Simulation summary

## cubic Ac₂NiMnO₆ (Fm-3m, No. 225)
r²SCAN+U fit to orders, mean field results
mean-field T_C from exchange constants fitted to the energies of magnetic configurations: 531 K